First-principles data

## CuPt-ordered GaP₀.₅As₀.₅ (R3m), at 0.5 GPa
CHGNet 0.3.0 (machine-learned potential) results
volume: 21.9 Å³/atom

## Pt2Pd3Si4 (P3m1)
PET-OMat-S (machine-learned potential) results
elastic constant C44: 36.62 GPa
Poisson's ratio (Hill average): 0.419
longitudinal speed of sound in a polycrystal: 4.053 km/s
transverse speed of sound in a polycrystal: 1.513 km/s
elastic Debye temperature: 201.2 K